DFT results

gaseous Sc(NMe2)2 (name: bis(dimethylamido)scandium) was studied in ωB97M-V//ωB97X-D3(BJ) (remark: not checked against measurements), where its adiabatic ionization energy equals 5.26 eV.
Within PBEsol ΔSCF on r2SCAN+rVV10 geometries, a C atom (in C5H16NSi, which has no bond to the surface; bonded to 3 H and N; one of 2 alike) of reacted SiMe3(NMe2) (turned into C5H16NSi (with H from the slab, with no bond to the surface)) on GaN(0001) with 0.75 ML OH and 0.25 ML H<sub>2</sub>O together capping every top Ga atom (coverage 0.95 per nm²) (remark: not checked against measurements; the slab has an unscreened polarization field; the surface is metastable, as it has a lower form; other products may be lower) is found to have a core-level C 1s binding-energy shift (relative to C bonded to 3 H and N in gaseous SiMe3(NMe2)) of 0.37 eV.
the gas-phase abstraction Al(CH3CH(CH3)O)(CH3)2 + Cl → Al(CH3CH(CH3)O)(CH2)(CH3) + HCl was studied in PW6B95-D3(BJ)//ωB97X-D3(BJ) (remark: the same calculation in ωB97M-V missed its lab check on activation energies; the saddle lies below the separated products), where its activation enthalpy at 298 K (from separated reactants, doublet path) equals -37.4 kJ/mol.
Within HSE06 ΔSCF on r2SCAN geometries, Si on La's site next to a vacancy of O in hexagonal La2O3 (P-3m1) (charge +3, on the O site with 6 La at 2.73 Å and the O site with 4 La at 2.37 to 2.45 Å, atom: Si with 4 O at 1.66 to 1.68 Å, part of the defect) (remark: such values missed their lab check; the frozen core may make Si's shifts 10 to 20% too large) is found to have a core-level Si 2p binding-energy shift (relative to Si on La's site at charge +1) of 0.17 eV.
Mn impurity at the coincidence interface of (111)-oriented Rh and (0001)-oriented Ti (one solute atom per 1.00 nm², matched at 16:13 surface cells, rotated by 13.9°, Ti strained by 1.6% and 1.6%) was studied in DFT (PBEsol) (remark: the same calculation in r2SCAN missed its lab check; an idealized interface, with no sites tried inside the Ti; the conductor would break within itself first), where its Rice-Wang change in the work of separation per solute atom (negative if embrittling) (solute on the Ti fracture surface) equals 1.45 eV.
A Ga atom (bonded to 1 O at 1.93 Å and 3 N at 1.93 to 1.95 Å; bonded to the added O; 1.6 Å into the GaN from the interface at the N face (000-1) of GaN) at an N dangling bond (backed by three Ga) with O in place of the N (charge 0; 1.2 Å into the GaN from the interface at the N face (000-1) of GaN) in a stack of Al<sub>2</sub>O<sub>3</sub>/GaN(0001) stack was studied in PBEsol ΔSCF on HSE06 geometries (remark: atoms' shifts narrowly missed their lab check; one small model of the interface; the glass has partly ordered), where its core-level Ga 2p binding-energy shift (relative to the mean line inside the GaN without the defect) equals 0.42 eV, its initial-state part of the Ga 2p shift (relative to the mean line inside the GaN without the defect) equals 0.22 eV and its final-state (screening) part of the Ga 2p shift (relative to the mean line inside the GaN without the defect) equals 0.20 eV.
The Zr-C pair (Zr<sub>Hf</sub>–C<sub>O</sub>) in monoclinic hafnia (charge +3, spin 1/2, on the O site with 3 Hf at a mean 2.08 Å, about C1 symmetry, nucleus: Hf with 7 O at 2.07 to 2.20 Å, 2.91 Å from the atom with the most spin) was studied in DD-PBE0 on HSE06 geometries, where its net spin on the atom (in its Voronoi cell) equals 0.008 electrons.
The band of the bend of CH bonded to two C and two Mo (mixed with the C-C stretch of CH bonded to two C and Mo; the highest in wavenumber of 7 such; one mode per cell) at the reacting site before the step C5H5* + H* → CpH (earlier: CpH dissociates at a bond to H) on pristine Mo(110) (1.1 nm² cell) was studied in rev-vdW-DF2 (remark: such values missed their lab check in r2SCAN+rVV10), where its harmonic wavenumber equals 1319 cm-1.
Within harmonic transition-state theory on r2SCAN+rVV10//rev-vdW-DF2, the reaction SiH2Cl2* → SiH2Cl* + Cl* on Ni-terminated δ-Ni2Si(100) (axes b < a < c) precovered with 5.7 Cl per nm² (1.05 nm² cell) (remark: the same calculation in rev-vdW-DF2 missed its lab check on clean surfaces' barriers; the layer rearranges into a higher form than its reference, and a lower one may exist; the barrier may be too high, as the path starts above the reactants' lowest state) is found to have a log10 of the forward rate constant in s⁻¹ (200 °C) of 3.8, a log10 of the forward rate constant in s⁻¹ (300 °C) of 5.4 and a log10 of the forward rate constant in s⁻¹ (400 °C) of 6.5.
Al_Ga + F near the interface of amorphous HfO<sub>2</sub> on amorphous InGaZnO<sub>4</sub> (1.0 Å into the amorphous InGaZnO4 from interface 1) was studied in DFT (r2SCAN) (remark: one site in one model; not checked against measurements), where its binding energy (positive if bound) relative to a free F atom (Fermi level at the CBM of amorphous InGaZnO4) equals 3.08 eV.
H diffusion along the Σ5 (210)[001] symmetric tilt grain boundary in fcc Cu was studied in DFT (PBEsol) (remark: the same calculation in r2SCAN missed its lab check), where its energy of the substitutional H above the most stable state of H there equals 0.31 eV and its energy of the interstitial H above the most stable state of H there equals 0.00 eV.
An O atom (neighbours In at 2.02 Å (which has 4 O), In at 2.09 Å (5 O), In at 2.12 Å (4 O); 3.28 Å from the defect) at interstitial H (charge -1; as H on metal; nearest metals In at 1.8 Å, In at 2.0 Å, Ga at 2.7 Å, In at 3.5 Å and In at 3.6 Å) in amorphous In-Ga-O with In:Ga = 2:1 was studied in HSE06 ΔSCF on r2SCAN geometries (remark: not checked against measurements; a learned potential made the glass; usually not the lowest form at this charge; includes a lasting rearrangement of the glass; without the cell's charged background, about 0.2 eV higher per unit of positive charge), where its core-level O 1s binding-energy shift (relative to its element's mean in the defect-free film) equals 0.58 eV.